Calculated properties

Compound & Space group & System & Method & Remark & Result \\
\hline
Nb4N3 & I4/mmm & Mn on N's site, the lowest of the inequivalent sites & r2SCAN & - & Bader charge on Mn -1.33 e; atomic magnetic moment of manganese 0 Bohr magnetons; trace of the relaxation volume tensor 11.2 Å^3; closest Mn-Nb contact 2.27 Å \\
metal–ferroelectric–metal stack (P4mm PbZr0.5Ti0.5O3 (001) film, RhAl (001) electrodes with Rh termination, short-circuited) & - & 16 cation planes thick, ending in (Zr,Ti)O2 below and PbO above, ordered alloy, CsCl-type RhAl strained to fit the film, abrupt single-domain model, polarized away from the top interface, planes counted from the interface that the polarization points away from & r²SCAN+rVV10 & not checked against measurements; the electrode is strained by up to 5.2% & layer-projected DOS at the Fermi energy, cation layer 7 2.2e-05 per eV per cation; layer-projected DOS at the Fermi energy, cation layer 8 2.1e-06 per eV per cation; layer-projected DOS at the Fermi energy, cation layer 9 2.5e-06 per eV per cation; layer-projected DOS at the Fermi energy, cation layer 10 6.1e-06 per eV per cation; layer-projected DOS at the Fermi energy, cation layer 11 1.2e-05 per eV per cation; layer-projected DOS at the Fermi energy, cation layer 12 0.00017 per eV per cation \\